Simulation summary

Compound & Space group & Case & Functional & Remark & Magnetization M [μB per atom] \\
\hline
VNaS$_2$ & R3m, no. 160 & +2% uniaxial deformation along [11$\bar{2}$0] & DFT (PBEsol) & not the ground state & 0.5 \\